First-principles data

| formula | symmetry | system | theory | remark | result | experiment |
|---|---|---|---|---|---|---|
| B1 yttrium nitride | - | F_N defect, 12.5% F-doped | HSE | - | calculated widest gap near the Fermi level 0.869 eV; calculated gap between filled and empty levels 0.000 eV | undoped YN (Fm-3m): band gap 1.5 eV |
| NiN2S2 | C2/m | - | rVV10 | - | calculated widest gap near the Fermi level 0.521 eV; calculated gap between filled and empty levels 0.521 eV | - |
| V3Mn | Fm-3m | (110)-oriented surface, 8.2 Å thick | MVS | - | density of states within about 0.2 eV of the Fermi level 1.077 states/eV per atom | - |
| HfSn2S2Se4 | - | sheet | vdW-DF3-opt1 | - | ionization energy 6.08 eV | - |
| ordered W0.5Mo0.5 | Amm2 | (010)-oriented surface, 6.7 Å thick | r²SCAN+SOC | doubtful | density of states within about 0.2 eV of the Fermi level 0.913 states/eV per atom | - |
| Sn2Ge5C | Pm | C_i (q = 0) defect, periodic cell with 32 atoms | r²SCAN | - | density of states within about 0.4 eV of the Fermi level 0.147 states/eV per atom | - |
| ditantalum silicide | I4/mcm | Rh_Ta defect, 1 of 16 replaced | HSE12s | - | density of states within about 0.4 eV of the Fermi level 0.443 states/eV per atom | - |
| Y6PtTe3S2 | C2/m | Br_S defect, 1 of 8 replaced | HSEsol | - | density of states within about 0.4 eV of the Fermi level 0.324 states/eV per atom | - |
| SrZnIn2Sn | I4mm | - | PET-OMat-S (machine-learned potential) | - | formation energy -0.33 eV/atom | - |
| A15 Mo3Ge | - | Hf_Mo defect, 1 of 24 replaced | GGA-PBEsol | - | substitution energy -0.45 eV | - |
| V15Co | Cmmm | - | LDA | - | density of states within about 0.4 eV of the Fermi level 1.455 states/eV per atom | - |
| CsPSSe2 | Immm | (110)-oriented surface, 22.7 Å thick | LDA | - | electron affinity 3.48 eV | - |